Hf2NbWO8 (space group P1), 1 + 1 superlattice
functional: DFT (PBE)
remark: doubtful
electronic density of states near the Fermi level (within about 0.4 eV): 0.348 states/eV per atom

barium nickel arsenide BaNi2As2 (space group C2/m)
functional: r2SCAN meta-GGA
electronic density of states near the Fermi level (within about 0.4 eV): 0.646 states/eV per atom

TiVSiGe (space group Pmmn), periodic 1/1 multilayer
functional: DFT (PBE)
electronic density of states near the Fermi level (within about 0.4 eV): 0.642 states/eV per atom

magnesium cadmium arsenide Mg2CdAs2 (space group P-4m2)
functional: PBE+D3
electronic density of states near the Fermi level (within about 0.4 eV): 0.166 states/eV per atom

GaAlNAs (space group P3m1)
functional: SCAN
electronic density of states near the Fermi level (within about 0.4 eV): 0.123 states/eV per atom

Zr3CN (space group R3m)
functional: r2SCAN meta-GGA
electronic density of states near the Fermi level (within about 0.4 eV): 0.492 states/eV per atom

Fe-Pt-Pd-Ni compound Fe2Pt3PdNi2 (space group Pmm2)
functional: DFT (PBEsol)
electronic density of states near the Fermi level (within about 0.4 eV): 0.938 states/eV per atom
electron spin polarization in an energy window around EF: -47.01 %
largest local magnetic moment (spin contribution): 3.222 μ_B

ScNbRuFe (space group P4mm)
functional: r2SCAN meta-GGA
electronic density of states near the Fermi level (within about 0.4 eV): 0.444 states/eV per atom
electron spin polarization in an energy window around EF: 23.43 %